1. N₂* → 2 N* on O-precovered Ru(0001) (11.8 O/nm²), in-plane cell area 1.02 nm²: rev-vdW-DF2 breaking N–N bond length in the transition state 1.77 Å, magnitude of the imaginary vibrational wavenumber at the saddle point, slab kept rigid 622 1/cm, net atomic Bader charges summed over the adsorbate in the transition state -1.03 e, change in forward activation energy on including zero-point energy -0.06 eV